Calculated properties

1. LiRh (space group P6̄m2): r²SCAN volume 13 Å³/atom
2. NaTlS (space group P4/nmm): r²SCAN+rVV10 magnetization M 0.0 μB/atom
3. K₂Li₄Te₅ (space group Immm): r²SCAN E_form -0.9 eV per atom
4. Cs₂SnGe₃O₉ (space group P6₃/m): r²SCAN+rVV10 density ρ 5.17 g/cm³, energy above the lowest-energy combination of other phases -36 meV/atom, E_coh per atom 4.85 eV per atom
5. Ca2Pd (space group Fm-3m): PBEsol with the coupling to phonons Sommerfeld constant γ 2.67 mJ/(mol K²)
6. SrZn₂As₂ (space group P3̄m1): r²SCAN+rVV10 electron effective mass 0.17 m_e
7. molybdenum diphosphide (space group Cmc2₁): r²SCAN E_form -0.6 eV per atom
8. NaMgF3 (space group R3c): r²SCAN largest squared coupling factor of the longitudinal thickness mode 11.4 %, maximum longitudinal piezoelectric coefficient d33 16.1 pC/N, maximum longitudinal piezoelectric stress coefficient 1.15 C/m², max. clamped-film piezoelectric constant e31,f 0.79 C/m², highest longitudinal piezoelectric g constant 134.7 mV m/N, max. harvester FoM e31,f²/ε 5.6 GPa
9. ferroelectric lithium metaniobate: G0W0@r²SCAN min. Eg^dir (G0W0, r2SCAN start) 5.44 eV, r2SCAN-based G0W0 direct–fundamental gap difference 0.06 eV [measured: smallest direct gap = 3.8 eV (single crystal, optical absorption)]
10. BaSrAl2Si2 (space group Pmm2): r²SCAN computed band gap 0.0 eV
11. lithium magnesium nitride (space group Pnma): r²SCAN+rVV10 computed Kane energy EP of the lowest direct interband transition 0.00 eV
12. AuTe₂Br (space group Cmcm): rev-vdW-DF2 volume 29 Å³/atom